Calculated properties

Crystal, Space group, System, Functional, Remark, Result, experiment
monoclinic AgInO8S2, C2/m, Sn_In, DD-RSH-CAM, -, E(+/-) - E_VBM 4.53 eV; E_CBM - E(+/-) 2.55 eV, -
AgMo6S8, R-3, "(10-11) surface, ending in S over MoS", DFT-r2SCAN, -, electron work function 5.27 eV, -
monoclinic BaMgO7Si2Sr, P21, "Eu_Sr, in the growth that favours it most", r2SCAN with HSE06 band edges, -, charge-state +1 formation energy (E_F at the VB maximum) -3.19 eV; charge-state 0 formation energy (E_F at the VB maximum) -0.03 eV, -
SnGeO4, I41md, "Cl on O's site, site 8b at 0 0.19 0.73", DFT-HSE06, -, E(+/0) - E_VBM 3.04 eV; E_CBM - E(+/0) 0.01 eV, -
inverse perovskite AlCSc3(110) surface, -, a half-occupied layer of Sc termination above ScAlC, DFT-r2SCAN, -, perpendicular relaxation of the outermost scandium atoms away from the slab's central plane -0.39 angstrom, -
8H-SZn(10-10) surface, P63mc, "Zn3S3 termination above Zn3S3, from the bulk band edges", DFT-HSE06, -, IP 7.00 eV, SZn (phase not stated): ionisation energy 7.6 eV
β-Ba2O4Ti, -, v_Ti, DFT-HSE06, -, E(+/0) - E_VBM 2.06 eV; E_CBM - E(+/0) 3.71 eV; E(0/2-) - E_VBM 2.49 eV; E_CBM - E(0/2-) 3.27 eV; E(2-/4-) - E_VBM 3.08 eV; E_CBM - E(2-/4-) 2.69 eV, -
monoclinic Ag2F8NiRh(10-1) surface, P2/m, 2 F termination above 2 F and Ag2NiRh, DFT-r2SCAN, -, sphere-integrated magnetic moment of the topmost nickel atoms 1.53 Bohr magnetons, -
orthorhombic RbF·H2O(101) surface, Pnma, RbO2 termination above 2 H, DFT-r2SCAN, -, surface energy γ 0.19 J m-2, -
cubic GeK4Se4, P-43n, "Sb_Ge, site 6c at 0.25 0.5 0", r2SCAN+rVV10 with HSE06 band edges, -, E(+/0) - E_VBM 1.58 eV; E_CBM - E(+/0) 1.66 eV; E(0/-) - E_VBM 2.33 eV; E_CBM - E(0/-) 0.90 eV, -
rhombohedral HfS8Zr3, R-3m, -, DFT-HSE06, -, calculated single-layer band gap 2.00 eV, -
beta-N4Si3, -, B_Si–Hf_Si pair, DFT-HSE06, some electrons of B_Si–Hf_Si(-3) may be the host's own, net spin moment at charge -3 0 Bohr magnetons, -